{"compound": "MgF2(110) surface", "system": "reaction Mg(tfac)* + F* + Htfac(g) → Mg(tfac)2* + HF(g) (tfac = trifluoroacetylacetonate) at a top Mg atom (originally bonded to 5 F), lateral cell area of 1.58 nm²", "method": "RPBE//r2SCAN+rVV10", "remark": "not checked against measurements; a state may be metastable", "reaction energy of the ligand uptake step [eV]": 2.06}
{"compound": "(110) face of alpha-PdCl2", "system": "reaction Pd* + DME(g) → Pd(DME)* (DME = 1,2-dimethoxyethane) at a top Pd atom (originally bonded to 4 Cl), lateral cell area of 1.55 nm²", "method": "rev-vdW-DF2//r2SCAN+rVV10", "remark": "not checked against measurements; a state may be metastable", "reaction energy of the ligand uptake step [eV]": 0.19}
{"compound": "fluorinated α-Al2O3(0001), with 10.2 F per nm²", "system": "reaction AlBr* + F* + HBr(g) → AlBr2* + HF(g) at a top Al atom (originally bonded to 3 F and 3 O), in a rebuilt form of the surface, 1.37 nm² cell", "method": "RPBE//r2SCAN+rVV10", "remark": "not checked against measurements; the surface has many rebuilt forms, and lower ones may exist", "reaction energy of the ligand uptake step [eV]": 0.53}
{"compound": "CaF2(111)", "system": "reaction Ca* + F* + SiH4(g) → CaH* + SiH3F(g) at a top Ca atom (originally bonded to 7 F), 1.52 nm² cell", "method": "r2SCAN+rVV10", "remark": "not checked against measurements", "reaction energy of the ligand uptake step [eV]": 1.38}
{"compound": "adatom on Ni(111)", "system": "reaction Ni* + Hhfac(g) → Ni(hfac)* + 0.5 H2(g) at the added Ni atom (originally bonded to 3 Ni), lateral cell area of 1.30 nm²", "method": "rev-vdW-DF2//r2SCAN+rVV10", "remark": "not checked against measurements", "reaction energy of the ligand uptake step [eV]": -1.47}
{"compound": "α-AlF3(01-12) with a single AlF3 ad-unit", "system": "reaction Al(CH3CN)* + CH3CN(g) → Al(CH3CN)2* at the added Al atom (originally bonded to 5 F), lateral cell area of 1.92 nm²", "method": "rev-vdW-DF2//r2SCAN+rVV10", "remark": "not checked against measurements; a state may be metastable", "reaction energy of the ligand uptake step [eV]": -1.53}
{"compound": "chlorinated (-111)-oriented slab of monoclinic HfO2 with 9.2 × 10¹⁴ chlorine atoms per cm²", "system": "reaction Hf(NH2)3* + Cl* + NH3(g) → Hf(NH2)4* + HCl(g) at a top Hf atom (originally bonded to 4 O and 3 Cl), lateral cell area of 1.31 nm²", "method": "r2SCAN+rVV10", "remark": "not checked against measurements; includes the strain of a crowded layer; may include a rearrangement of the surface", "reaction energy of the ligand uptake step [eV]": 0.60}
{"compound": "fluorinated rutile SnO2(110), with 9.3 F per nm²", "system": "reaction Sn(C2H5)2* + F* + C2H6(g) → Sn(C2H5)3* + HF(g) at a top Sn atom (originally bonded to 5 O and 1 F), 1.29 nm² cell", "method": "RPBE//r2SCAN+rVV10", "remark": "not checked against measurements; a state may be metastable; sensitive to the slab's thickness", "reaction energy of the ligand uptake step [eV]": 1.61}
{"compound": "fluorinated anatase TiO2(101) with an F coverage of 10.3 nm⁻²", "system": "reaction Ti* + F* + HCOOH(g) → Ti(HCOO)* + HF(g) at a top Ti atom (originally bonded to 4 O and 2 F), lateral cell area of 1.16 nm²", "method": "r2SCAN+rVV10", "remark": "not checked against measurements", "reaction energy of the ligand uptake step [eV]": 0.45}
{"compound": "(0001) surface of GaN with an Cl : top-Ga ratio of 3 : 4", "system": "reaction Ga(CH3COO)* + Cl* + CH3COOH(g) → Ga(CH3COO)2* + HCl(g) at a top Ga atom (originally bonded to 3 N and 2 Cl), lateral cell area of 1.05 nm²", "method": "HSE06-D3(BJ)//r2SCAN+rVV10", "remark": "not checked against measurements; a state may be metastable; the polar slab has an unscreened field", "reaction energy of the ligand uptake step [eV]": 3.29}
{"compound": "fluorinated (-111) surface of monoclinic HfO2 with 18.3 F atoms per nm²", "system": "reaction Hf* + PMe3(g) → Hf(PMe3)* at a top Hf atom (originally bonded to 6 F; already out on the surface, 6.3 Å from its lattice site), rebuilt surface geometry, in-plane cell area 1.31 nm²", "method": "r2SCAN+rVV10", "remark": "not checked against measurements; a state may be metastable; the surface has many rebuilt forms, and lower ones may exist; the surface is metastable, as it has a lower form", "reaction energy of the ligand uptake step [eV]": -1.79}
{"compound": "MnCl2(10-14) surface", "system": "reaction Mn* + Cl* + HNMe2(g) → Mn(NMe2)* + HCl(g) at a top Mn atom (originally bonded to 5 Cl), lateral cell area of 1.58 nm²", "method": "ωB97M-V//r2SCAN+rVV10", "remark": "not checked against measurements", "reaction energy of the ligand uptake step [eV]": 1.01}
{"compound": "CuCl(110) surface", "system": "reaction Cu* + SMe2(g) → Cu(SMe2)* at a top Cu atom (originally bonded to 3 Cl), lateral cell area of 1.60 nm²", "method": "rev-vdW-DF2//r2SCAN+rVV10", "remark": "not checked against measurements; the whole slab distorted, so it may not be the real surface", "reaction energy of the ligand uptake step [eV]": -0.99}
{"compound": "ScF3(100) slab at its fivefold-coordinated site", "system": "reaction Sc* + F* + CH3COOH(g) → Sc(CH3COO)* + HF(g) at a top Sc atom (originally bonded to 5 F), lateral cell area of 1.62 nm²", "method": "ωB97M-V//r2SCAN+rVV10", "remark": "not checked against measurements; includes a rearrangement of the surface", "reaction energy of the ligand uptake step [eV]": -0.90}
{"compound": "non-crystalline HfOF2", "system": "reaction Hf* + F* + Sn(acac)2(g) → Hf(acac)* + SnF(acac)(g) at a top Hf atom (originally bonded to 6 F), lateral cell area of 1.39 nm²", "method": "rev-vdW-DF2//r2SCAN+rVV10", "remark": "not checked against measurements; one site of one small amorphous model", "reaction energy of the ligand uptake step [eV]": -0.74}
{"compound": "LaF3(0001) surface", "system": "reaction La* + PEt3(g) → La(PEt3)* at a top La atom (originally bonded to 9 F), lateral cell area of 1.33 nm²", "method": "rev-vdW-DF2//r2SCAN+rVV10", "remark": "not checked against measurements", "reaction energy of the ligand uptake step [eV]": -0.94}
{"compound": "HfF4 (100) with one HfF4 unit added", "system": "reaction HfBr3* + F* + HBr(g) → HfBr4* + HF(g) at the added Hf atom (originally bonded to 6 F), lateral cell area of 1.52 nm²", "method": "RPBE//r2SCAN+rVV10", "remark": "not checked against measurements; a state may be metastable", "reaction energy of the ligand uptake step [eV]": 0.05}
{"compound": "fluorinated bixbyite Y2O3(111) with 3.1 F/nm²", "system": "reaction Y* + F* + H2(g) → YH* + HF(g) at a top Y atom (originally bonded to 3 O and 3 F), lateral cell area of 1.94 nm²", "method": "RPBE//r2SCAN+rVV10", "remark": "not checked against measurements", "reaction energy of the ligand uptake step [eV]": 2.19}
{"compound": "β-PbF2(111)", "system": "reaction Pb(acac)* + F* + Sn(acac)2(g) → Pb(acac)2* + SnF(acac)(g) at a top Pb atom (originally bonded to 7 F), 1.35 nm² cell", "method": "r2SCAN+rVV10", "remark": "not checked against measurements; a state may be metastable; may include a rearrangement of the surface", "reaction energy of the ligand uptake step [eV]": 0.06}
{"compound": "GaF3(01-12) slab at its fivefold-coordinated site", "system": "reaction Ga* + F* + Htfac(g) → Ga(tfac)* + HF(g) (tfac = trifluoroacetylacetonate) at a top Ga atom (originally bonded to 5 F), lateral cell area of 2.01 nm²", "method": "HSE06-D3(BJ)//r2SCAN+rVV10", "remark": "not checked against measurements", "reaction energy of the ligand uptake step [eV]": -0.96}
{"compound": "YF3(010)", "system": "reaction YI2* + F* + HI(g) → YI3* + HF(g) at a top Y atom (originally bonded to 8 F), 1.66 nm² cell", "method": "rev-vdW-DF2//r2SCAN+rVV10", "remark": "not checked against measurements", "reaction energy of the ligand uptake step [eV]": 0.33}
{"compound": "FeF3(01-12) at its fivefold site", "system": "reaction Fe(acac)* + F* + Hacac(g) → Fe(acac)2* + HF(g) at a top Fe atom (originally bonded to 5 F), 1.33 nm² cell", "method": "RPBE//r2SCAN+rVV10", "remark": "not checked against measurements; a state may be metastable; crowded by its periodic images", "reaction energy of the ligand uptake step [eV]": 1.88}
{"compound": "AgCl(100)", "system": "reaction Ag* + Cl* + HCOOH(g) → Ag(HCOO)* + HCl(g) at a top Ag atom (originally bonded to 4 Cl), 1.81 nm² cell", "method": "HSE06-D3(BJ)//r2SCAN+rVV10", "remark": "not checked against measurements; the whole slab distorted, so it may not be the real surface", "reaction energy of the ligand uptake step [eV]": 0.99}
{"compound": "CuCl2(001) surface", "system": "reaction Cu* + PEt3(g) → Cu(PEt3)* at a top Cu atom (originally bonded to 4 Cl), lateral cell area of 1.67 nm²", "method": "rev-vdW-DF2//r2SCAN+rVV10", "remark": "not checked against measurements; a lower magnetic state may exist; a state may be metastable; its electronic state is in doubt", "reaction energy of the ligand uptake step [eV]": -1.51}